Ni₃FeSe₄ (P4̄3m) / r2SCAN / D_calc: 5.86 g cm⁻³ / energy relative to competing phases: 37 meV per atom / cohesive energy E_c: 3.92 eV/atom / density of states at the Fermi level: 0.53 per eV per atom